Simulation summary

- ordered Hf0.5Zr0.5RhPdAg (#47), superlattice with 1/1 periodicity: SCAN 589 nm reflectivity 59.72 %, n at 589 nm 5.767, k (589 nm) 3.387, n at 193 nm 1.176, k (193 nm) 2.051
- HfNbCSe (#187): WC (remark: doubtful: it includes the strain energy of another functional's geometry) E_form -1.0 eV per atom